First-principles data

| Formula | Space group | System | Method | Remark | Result |
|---|---|---|---|---|---|
| Si7CGe6 | R3 | Al substituting for Si (site 3 of 3), 1 in 14 | MS2 | doubtful: it includes the strain energy of another functional's geometry | substitution energy 0.72 eV |
| ordered CdSe<sub>0.25</sub>Te<sub>0.75</sub> | Pc, no. 7 | V<sub>Cd</sub><sup>×</sup> defect (site 1 of 4), periodic cell with 32 atoms | LDA | doubtful | net spin moment of the cell 0.003 μB |
| PBr<sub>5</sub> | Pbcm, no. 57 | - | WC | - | theoretical smallest direct gap 1.839 eV |
| La2WN4 | Fddd | (001) surface, 13.1 Å film | r²SCAN | - | theoretical smallest direct gap 1.621 eV |
| MoO<sub>2</sub>Cl<sub>2</sub> | Cc, no. 9 | isolated sheet, 2L | rVV10 | - | theoretical smallest direct gap 2.054 eV |
| AgCu<sub>8</sub> | I4/mmm, no. 139 | In<sub>Ag</sub> defect, substituted fraction x = 1/5 | PBEsol | - | density of states within about 0.4 eV of the Fermi level 0.298 states/eV per atom |
| InSbTe2 | R-3m | (10-10) surface, 7.7 Å film | HSE06 | - | electron affinity 3.98 eV |
| VPt<sub>4</sub>(110) surface | I4/m, no. 87 | t<sub>film</sub> = 13.0 Å | r²SCAN | - | mean distance to the nearest neighbour 2.654 Å; distance between the film's outermost nuclei 11.87 Å; shortest distance between two atoms 2.597 Å |
| Zr5TaGe4 | P4/m | neutral Zr vacancy (4-fold site), 30-atom cell, from the pure elements | r²SCAN | - | formation energy 2.97 eV |
| NiAuSnBi(11-20) surface | P3m1, no. 156 | t<sub>film</sub> = 6.3 Å | HSE06 | - | work function 4.48 eV |
| Fe<sub>5</sub>Ge(11-20) surface | P-3m1, no. 164 | t<sub>film</sub> = 4.0 Å | r²SCAN | - | magnetic moment 2.36 μB/atom |
| Nb<sub>2</sub>VCr | Cmmm, no. 65 | - | MACE-MPA-0 (machine-learned potential) | - | elastic constant C44 8.79 GPa; Poisson's ratio (Hill average) 0.431 |
| BaVN<sub>3</sub>(100) surface | Cmcm, no. 63 | t<sub>film</sub> = 8.5 Å | PBEsol+DMFT | - | largest lasting moment of a d shell in the paramagnet 0.859 μB; largest instantaneous moment of a d shell 1.782 μB |
| Sc<sub>5</sub>TiRu<sub>6</sub> | Cmmm, no. 65 | V<sub>Ru</sub><sup>×</sup> defect (next to 6 Ru, 7 Sc and 1 Ti), 36-atom simulation cell, with respect to the elemental phases | PBEsol | - | formation energy 1.36 eV |
| Ag2Se | Pnma | (010) surface, 4.8 Å film | r²SCAN | - | mean distance to the nearest neighbour 2.515 Å; distance between the film's outermost nuclei 3.967 Å; shortest distance between two atoms 2.502 Å |
| Fe<sub>5</sub>Pd | P2/m, no. 10 | - | r2SCAN+rVV10 | - | volume 12.4 Å³/atom |